Crystal  Space group  System  Theory  Result
Hf2Cr3Mn  R-3m  +2.4% uniaxial strain along [11-20]  LDA (VWN)  density of states within about 0.2 eV of the Fermi level 0.728 states/eV per atom
lithium nickel silicide Li<sub>2</sub>Ni<sub>3</sub>Si  R-3m, No. 166  -  r2SCAN  lowest optical phonon at the zone centre (negative if imaginary) 127.1 cm⁻¹